derived from G0W0 with the Bethe-Salpeter equation (from r2SCAN) predicts that YOBr in R-3m has a computed absolute difference between the optical band gap and 5.2 eV of 0.28 eV.
derived from G0W0 with the Bethe-Salpeter equation (from r2SCAN) predicts that LiOH in P4/nmm has a computed absolute difference between the optical band gap and 5.2 eV of 1.71 eV.
derived from G0W0 with the Bethe-Salpeter equation (from r2SCAN) gives LiHS in #40 a computed absolute difference between the optical band gap and 5.2 eV of 0.31 eV.
derived from G0W0 with the Bethe-Salpeter equation (from r2SCAN) gives Li2H2SeS in #28 a computed absolute difference between the optical band gap and 5.2 eV of 0.28 eV.
derived from G0W0 with the Bethe-Salpeter equation (from r2SCAN) gives Ba2AcTaO6 in #12 a computed absolute difference between the optical band gap and 5.2 eV of 0.36 eV.
derived from G0W0 with the Bethe-Salpeter equation (from r2SCAN) gives LiAlSeBr2 in #9 a computed absolute difference between the optical band gap and 5.2 eV of 0.13 eV.
derived from G0W0 with the Bethe-Salpeter equation (from r2SCAN) gives Li2BaSrH6 in #225 a computed absolute difference between the optical band gap and 5.2 eV of 1.26 eV.
derived from G0W0 with the Bethe-Salpeter equation (from r2SCAN) predicts that perovskite CsCaH3 in Pm-3m has a computed absolute difference between the optical band gap and 5.2 eV of 0.09 eV.